Simulation summary

Crystal; Symmetry; Case; Method; Remark; Result
triclinic CuWO₄; -; Cr replacing W, 1 in 4; PBEsol; "not the ground state; doubtful: the moment doesn't fit the electron count, so bands are partly filled on this k-mesh"; "DOS near EF (about ±0.4 eV) 0.251 states/eV per atom; spin polarisation in the vicinity of the Fermi level -11.76 %; net μ_spin per cell 1.811 Bohr magnetons; maximum site-projected spin moment 0.569 Bohr magnetons"
Ti3TaNb; C2/m; -; r2SCAN; -; min. internuclear distance 2.757 Å
Pt₄Al₃In₃; Cm, No. 8; -; HSE06; -; "DOS near EF (about ±0.4 eV) 0.167 states/eV per atom; ΔE_mix vs. P-3m1 Pt₂In₃ and P-3m1 Pt₂Al₃ 32.69 meV per atom"
LaRhSn2; Cmcm; (100) surface, 11.3 Å film; HSE06; -; computed band gap 0.00 eV
CdHg₂Se₂Te (100) surface; Cmc2₁, No. 36; 13.2 Å film; LDA; -; ionization potential (IP) 5.41 eV
YRh₄Ga₂Al; R-3m, No. 166; neutral Rh vacancy (14-fold site), 32-atom cell, from the pure elements; SevenNet-l3i5 (machine-learned potential); -; ΔEf 1.47 eV
Zn₂WO₄; C2/c, No. 15; P replacing O (3-fold site), 1 in 16; r2SCAN+D3(BJ); -; computed highest occupied to lowest unoccupied eigenvalue gap 0.000 eV
Ba₃SiO₅; I4/mcm, No. 140; Cr replacing Si, 1 in 4; r2SCAN; -; "unit-cell parameter a 7.297 Å; cell length c 11.38 Å; average nearest-neighbor distance at the 4-coordinate dopant site 1.761 Å; relative change in volume per atom 0.941 %"
RbCdIrCl₆; P312, No. 149; neutral F interstitial defect, 27-atom cell; DD-RSH-CAM; doubtful; "computed largest gap near EF 2.420 eV; computed highest occupied to lowest unoccupied eigenvalue gap 2.420 eV"
Ni₆InSb; P-6m2, No. 187; neutral In-on-Ni antisite (site 1 of 2), 24-atom cell; rMS-RPBEl; -; DOS near EF (about ±0.4 eV) 0.725 states/eV per atom
stibnite Sb2S3; Pnma; Ge substituting for Sb (3-fold site), 1 in 16; rVV10; -; substitution energy E_sub 0.74 eV
MgFe₄Sn₆ (100) surface; I-42m, No. 121; 9.8 Å film; HSE06; doubtful: it includes the strain energy of another functional's geometry; surface energy σ 0.72 J m-2